| formula | case | functional | remark | result |
|---|---|---|---|---|
| gas-phase reaction HfCp2Cl2 + SiH(OSiH3)3 → Hf(Si(OSiH3)3)CpCl2 + CpH | second reactant: a molecular model of a hydride; surface modeled: silica | PBE0-D3(BJ)//ωB97X-D3(BJ) | not checked against measurements | activation enthalpy at 298 K (from separated reactants, singlet path) 214.0 kJ/mol |
| gas-phase reaction of Mo(CO)5 with Si2H6 giving the oxidative-addition product Mo(SiH3)2(CO)5 | - | r²SCAN-D4//ωB97X-D3(BJ) (ωB97X-V for some structures) | the same calculation in ωB97M-V missed its lab check on activation energies | activation enthalpy at 298 K (from separated reactants, singlet path) -13.2 kJ/mol |
| the gas-phase reaction ZrCp(NMe2)3 + HF → ZrCpF(NMe2)2 + HNMe2 | - | r²SCAN-D4//PBE0-D3(BJ) | not checked against measurements; the reactants first form a complex; the barrier from the reactants' complex may be much higher | activation enthalpy at 298 K (one step, from separated reactants) -63.3 kJ/mol |
| gas-phase reaction HfCp2Cl2 + Si(OH)(CH3)(OSiH3)2 → Hf(OSi(CH3)(OSiH3)2)CpCl2 + CpH | second reactant: a molecular model of a silanol beside a methyl; surface modeled: a low-k organosilicate | PW6B95-D3(BJ)//ωB97X-D3(BJ) | not checked against measurements | activation enthalpy at 298 K (from separated reactants, singlet path) 42.5 kJ/mol |
| gas-phase reaction Mo(NMe2)4 → MoH(NMe2)3 + MeN=CH2 | - | ωB97M-V//PBE0-D3(BJ) | not checked against measurements; the saddle lies below the separated products; unsure, as CCSD(T) disagrees; the products need a change of spin | activation enthalpy at 298 K (one step) 133.2 kJ/mol; Gibbs energy of activation at 298 K and 1 bar (one step) 131 kJ/mol; Gibbs energy of activation at 500 K and 1 bar (one step) 130 kJ/mol; Gibbs energy of activation at 700 K and 1 bar (one step) 129 kJ/mol |
| gas-phase reaction IrI3 + NH3 → IrI2(NH2) + HI | - | ωB97M(2)//PBE0-D3(BJ) | not checked against measurements; a ground state's spin is unsure; the products need a change of spin; the barrier from the reactants' complex may be much higher | activation enthalpy at 298 K (one step, from separated reactants) 51.2 kJ/mol |
| gas-phase reaction SiH3(NsBu2) → SiH2 + HNsBu2 | - | ωB97M-V//PBE0-D3(BJ) | not checked against measurements | activation enthalpy at 298 K (one step) 274.0 kJ/mol; Gibbs energy of activation at 298 K and 1 bar (one step) 276 kJ/mol; Gibbs energy of activation at 500 K and 1 bar (one step) 277 kJ/mol; Gibbs energy of activation at 700 K and 1 bar (one step) 278 kJ/mol |
| metathesis reaction Ga(CH3)3 + Si2H6 → GaH(CH3)2 + CH3SiH2SiH3 in the gas phase | - | r²SCAN-D4//ωB97X-D3(BJ) | not checked against measurements | activation enthalpy at 298 K (from separated reactants, singlet path) 96.2 kJ/mol |
| gas-phase reaction Ge(NEtMe)2 → Ge(NHMe)(NEtMe) + C2H4 | - | r²SCAN-D4//PBE0-D3(BJ) | not checked against measurements | activation enthalpy at 298 K (one step) 267.0 kJ/mol |
| gas-phase reaction Ti(NMe2)3(O2CH) → TiH(NMe2)3 + CO2 | - | CCSD(T)//PBE0-D3(BJ) | not checked against measurements | activation enthalpy at 298 K (one step) 181.8 kJ/mol |
| gas-phase reaction BiBr3 + H2O → BiBr2(OH) + HBr | - | r²SCAN-D4//ωB97M-V | not checked against measurements; the saddle lies below the separated products; the barrier from the reactants' complex may be much higher | activation enthalpy at 298 K (one step, from separated reactants) 41.4 kJ/mol |
| gas-phase reaction SiH3(NSi2H6) + H2O → SiH3(OH) + disilazane | NSi2H6: disilylamido | PBE0-D3(BJ) | not checked against measurements; the barrier from the reactants' complex may be much higher | activation enthalpy at 298 K (one step, from separated reactants) 97.1 kJ/mol; activation entropy at 298 K and 1 bar (one step, from separated reactants) -150 J/(mol K) |
| gas-phase reaction cyclo[CH2CH2CH2CH2CH2CH2] → cyclo[CH2CH2CH2CH2CHCH] + H2 | - | CCSD(T)//ωB97M-V | the same calculation in ωB97M-V missed its lab check on main-group barriers | activation enthalpy at 298 K (one step) 494.8 kJ/mol |
| the gas-phase reaction Sn(tBu)(NMe2)3 + HF → SnF(NMe2)3 + isobutane | - | PBE0-D3(BJ) | not checked against measurements; the barrier from the reactants' complex may be much higher | activation enthalpy at 298 K (one step, from separated reactants) 97.5 kJ/mol; activation entropy at 298 K and 1 bar (one step, from separated reactants) -155 J/(mol K) |
| gas-phase reaction Ru(MeCp)(dmpd) + NH3 → Ru(dmpd)(NH2) + MeCpH | dmpd: 2,4-dimethylpentadienyl | ωB97M(2)//PBE0-D3(BJ) | not checked against measurements; the saddle lies below the separated products; the barrier from the reactants' complex may be much higher | activation enthalpy at 298 K (one step, from separated reactants) 202.5 kJ/mol |
| MoI3 + SiH3I abstraction channel of the gas-phase MoI4 + SiH3 reaction | - | ωB97M-V//ωB97X-D3(BJ) | this method missed its lab check on activation energies | activation enthalpy at 298 K (from separated reactants, quartet path) -81.4 kJ/mol |
| gas-phase reaction InH2I → InH + HI | - | ωB97M-V//PBE0-D3(BJ) | not checked against measurements | activation enthalpy at 298 K (one step) 183.9 kJ/mol; Gibbs energy of activation at 298 K and 1 bar (one step) 182 kJ/mol; Gibbs energy of activation at 500 K and 1 bar (one step) 181 kJ/mol; Gibbs energy of activation at 700 K and 1 bar (one step) 180 kJ/mol |
| the gas-phase reaction Al(NMe2)3 + H2O → Al(NMe2)2(OH) + HNMe2 | - | ωB97M-V//PBE0-D3(BJ) | not checked against measurements; the saddle lies below the separated products; the reactants first form a complex; the barrier from the reactants' complex may be much higher | activation enthalpy at 298 K (one step, from separated reactants) -48.6 kJ/mol; Gibbs energy of activation at 298 K and 1 bar (one step, from separated reactants) -6 kJ/mol; Gibbs energy of activation at 500 K and 1 bar (one step, from separated reactants) 24 kJ/mol; Gibbs energy of activation at 700 K and 1 bar (one step, from separated reactants) 54 kJ/mol |
| SnCl3 + CH3Cl abstraction channel of the gas-phase SnCl4 + CH3 reaction | - | PBE0-D3(BJ)//ωB97X-D3(BJ) | the same calculation in ωB97M-V missed its lab check on activation energies | activation enthalpy at 298 K (from separated reactants, doublet path) 28.7 kJ/mol |
| gas-phase oxygen transfer Ir(acac) + N2O → IrO(acac) + N2 | acac: acetylacetonate | r²SCAN-D4//ωB97X-D3(BJ) | the same calculation in ωB97M-V missed its lab check on activation energies; strong spin-orbit coupling is left out | activation enthalpy at 298 K (from separated reactants, singlet path) -92.3 kJ/mol |
| gas-phase reaction SiH2Cl2 → SiCl2 + H2 | - | optB88-vdW//PBE0-D3(BJ) | the same calculation in ωB97M-V missed its lab check on main-group barriers | activation enthalpy at 298 K (one step) 278.1 kJ/mol |
| gas-phase reaction CH2NH → HCN + H2 | - | r²SCAN+rVV10//PBE0-D3(BJ) | the same calculation in ωB97M-V missed its lab check on main-group barriers | activation enthalpy at 298 K (one step) 382.7 kJ/mol |
| gas-phase reaction AlH(CH3)2 → Al(CH2)(CH3) + H2 | - | r²SCAN+rVV10//PBE0-D3(BJ) | the same calculation in ωB97M-V missed its lab check on main-group barriers; the saddle lies below the separated products | activation enthalpy at 298 K (one step) 270.2 kJ/mol |
| gas-phase reaction of IrH(CO)3 with H2 giving the oxidative-addition product IrH3(CO)3 | - | r²SCAN-D4//ωB97X-D3(BJ) | the same calculation in ωB97M-V missed its lab check on activation energies | activation enthalpy at 298 K (from separated reactants, singlet path) -3.8 kJ/mol |
| gas-phase reaction Ag(NEtMe) → Ag(NHMe) + C2H4 | - | r²SCAN-D4//PBE0-D3(BJ) | not checked against measurements; the program warned about an electronic state | activation enthalpy at 298 K (one step) 184.8 kJ/mol |
| gas-phase reaction cyclo[C(CH(CH3)2)CH2CH2CH(CH3)CH2CH] → cyclo[C(CH(CH3)2)CHCH2CH(CH3)CHCH] + H2 | - | ωB97M(2)//PBE0-D3(BJ) | the same calculation in ωB97M-V missed its lab check on main-group barriers | activation enthalpy at 298 K (one step) 264.3 kJ/mol |
| gas-phase reaction Si(CH3)3(NHSi(CH3)3) + cyclo[OSiH2OSiH2OSiH2OSiH2] → Si(CH3)3(NHSiH2OSiH2OSiH2OSiH2OSi(CH3)3) | second reactant: a molecular model of a siloxane ring of four Si; surface modeled: silica | r²SCAN-D4//ωB97X-D3(BJ) | not checked against measurements | activation enthalpy at 298 K (from separated reactants, singlet path) 115.5 kJ/mol |
| gas-phase reaction MoOF4 + SiH(OSiH3)3 → MoH(O)F3 + SiF(OSiH3)3 | second reactant: a molecular model of a hydride; surface modeled: silica | ωB97M-V//ωB97X-D3(BJ) (ωB97X-V for some structures) | not checked against measurements; part of the path wasn't followed, so the barrier may be higher | activation enthalpy at 298 K (from separated reactants, singlet path) 57.7 kJ/mol |
| Rh(acac)(CO) + H2O → RhH(acac)(OH)(CO) (gas-phase oxidative addition) | acac: acetylacetonate | PW6B95-D3(BJ)//ωB97X-D3(BJ) | the same calculation in ωB97M-V missed its lab check on activation energies | activation enthalpy at 298 K (from separated reactants, singlet path) 17.7 kJ/mol |
| gas-phase reaction SiH3(NEt2) → SiH2 + HNEt2 | - | ωB97M(2)//PBE0-D3(BJ) | not checked against measurements | activation enthalpy at 298 K (one step) 275.2 kJ/mol |
| gas-phase abstraction Pt(MeCp)(CH3)3 + OH → Pt(cyclo[C(CH2)CHCHCHCH])(CH3)3 + H2O | - | r²SCAN-D4//ωB97X-D3(BJ) | the same calculation in ωB97M-V missed its lab check on activation energies | activation enthalpy at 298 K (from separated reactants, doublet path) -33.0 kJ/mol |
| the gas-phase protolysis SiHCl3 + HCOOH → SiHCl2OCHO + HCl | - | CCSD(T)//ωB97X-D3(BJ) | the same calculation in ωB97M-V missed its lab check on activation energies | activation enthalpy at 298 K (from separated reactants, singlet path) 69.9 kJ/mol |